When CmCdO₂ (space group P4/mmm) is calculated with DFT-PBEsol, the density is 11.06 g/cm³, the mean nearest-neighbour distance is 2.432 Å, the ⟨Cm–X⟩ bond distance for the 6 nearest neighbors is 2.449 Å and the average distance between Cd and its 6 nearest neighbours is 2.449 Å.

We ran hybrid DFT (HSE06) on MgCd₃Te₃Se (space group R3m) and found that its density is 5.157 g/cm³, its mean nearest-neighbour distance is 2.711 Å, its unit-cell edge length a is 9.081 Å, its c lattice constant is 11.14 Å, its average distance between Te and its 4 nearest neighbours is 2.818 Å and its average distance between Se and its 4 nearest neighbours is 2.679 Å.

We ran DFT (r2SCAN) on Cu₄Bi₄Hf₂O₈Se₃S (space group Amm2) and found that its density is 9.227 g/cm³, its mean nearest-neighbour distance is 2.313 Å, its unit-cell edge length a is 5.298 Å, its b is 5.297 Å, its c lattice constant is 23.65 Å and its average distance between Se and its 4 nearest neighbours is 2.498 Å.

We ran DFT-PBEsol on SnGeC₃Si₇ (space group Cm) and found that its density is 3.876 g/cm³, its mean nearest-neighbour distance is 2.042 Å, its unit-cell edge length a is 13.63 Å, its b is 3.316 Å, its c lattice constant is 8.333 Å and its angle β between the conventional lattice vectors a and c is 105.3 degrees.